First-principles data

compound  case  theory  remark  result
amorphous InGaZnO4 (cooled at 270 K/ps)  O atom (bonded to 2 In and 2 Zn; to 3 In and 1 Zn without the defect; 1.69 Å from the defect) at an O vacancy (charge +2; the missing O was bonded to 2 In and 2 Zn; nearest metals Zn at 1.6 Å, Zn at 1.9 Å, In at 2.5 Å, In at 2.6 Å and Ga at 3.0 Å)  r2SCAN  such values missed their lab check; a learned potential made the glass; includes a lasting rearrangement of the glass  oxygen-17 quadrupolar coupling C_Q -2.91 MHz; EFG tensor asymmetry 0.66
amorphous In-Ga-Zn oxide (In:Ga:Zn = 1:2:1)  O atom (bonded to 3 Ga; 3.26 Å from the defect) at an O vacancy (charge 0; the missing O was bonded to 2 Ga and 1 Zn; nearest metals Zn at 1.6 Å, Ga at 1.6 Å, Ga at 1.6 Å, Ga at 3.1 Å and Ga at 3.3 Å)  HSE06 on r2SCAN geometries  such values missed their lab check; a learned potential made the glass  oxygen-17 quadrupolar coupling C_Q 5.89 MHz